DFT results

TiCu₂Al (#225), ε_biax = +2% in the (110) plane by r2SCAN → computed band gap 0.00 eV